Calculated properties

[SCAN] InSb3Se4Te2, two-dimensional crystal (remark: doubtful: it includes the strain energy of another functional's geometry): energy of formation = -0.22 eV/atom
[DFT-PBE] Ti4PbSrBa2O12 in Cm: energy of formation = -2.88 eV/atom
[PBE+D3(BJ)] Sn3S3TeSe2, two-dimensional crystal (remark: doubtful: it includes the strain energy of another functional's geometry): energy of formation = -0.29 eV/atom
[DFT-PBEsol] Li2Sb2SeS3 in P1: energy of formation = -0.70 eV/atom
[DFT-PBEsol] Zn2PBr in P2: energy of formation = -0.38 eV/atom
[PBEsol+D3(BJ)] Al4As3P in P-43m: energy of formation = -0.40 eV/atom
[r2SCAN+D3(BJ)] rhombohedral SbI3, two-dimensional crystal, 1L: energy of formation = -0.58 eV/atom
[r2SCAN+rVV10] C40 NbSi2 (remark: doubtful: it includes the strain energy of another functional's geometry): energy of formation = -0.56 eV/atom; vs measured: formation enthalpy = -138 kJ/mol (298 K)
[MACE-MPA-0 (machine-learned potential)] Ag2Ni2Cd3Sn3 intermetallic in Pm: energy of formation = -0.03 eV/atom
[DFT-PBE] CdSnSb2 in R3m (remark: doubtful: it includes the strain energy of another functional's geometry): energy of formation = 0.01 eV/atom
[DFT-PBEsol] LiPdAgIn intermetallic in F-43m: energy of formation = -0.40 eV/atom
[DFT-PBE] Ag2CuTeS3I in Cm: energy of formation = -0.10 eV/atom
[MACE-MPA-0 (machine-learned potential)] indium gallium phosphide (InGa3P4) in Cm: energy of formation = -0.36 eV/atom
[PET-MAD-S 1.6 (machine-learned potential)] Hf3Zr3CN5 in P31m: energy of formation = -1.79 eV/atom
[vdW-DF-cx] Mo2Si3C5 in Imm2 (remark: doubtful: it includes the strain energy of another functional's geometry): energy of formation = 0.32 eV/atom
[DFT-PBE] AlGa2N2P in Cm: energy of formation = -0.45 eV/atom
[PBEsol+D3(BJ)] spinel In2MgS4: energy of formation = -0.97 eV/atom
[PET-MAD-S 1.6 (machine-learned potential)] ReMoSe2S2, two-dimensional crystal: energy of formation = -0.58 eV/atom
[MACE-MPA-0 (machine-learned potential)] In3Sb2As in Cmc21: energy of formation = -0.16 eV/atom
[DFT-PBEsol] In4Se3S in P21: energy of formation = -0.49 eV/atom
[PBE+D3(BJ)] GaInAlSe2S in Cm: energy of formation = -0.63 eV/atom
[DFT-PBEsol] Sn2CGe in R3m: energy of formation = 0.65 eV/atom
[DFT-PBE] tantalum tungsten molybdenum carbide (TaW2Mo2C5) in P3m1 (remark: doubtful: it includes the strain energy of another functional's geometry): energy of formation = -0.20 eV/atom
[DFT-PBE] C40 TaSi2 in P6222: energy of formation = -0.47 eV/atom; vs measured: formation enthalpy = -0.403 eV/atom (298 K)